Calculated properties

At the r2SCAN+rVV10 level, C12H17NO2S4 (space group P-1) shows a mean electron mass of 4.20 m_e.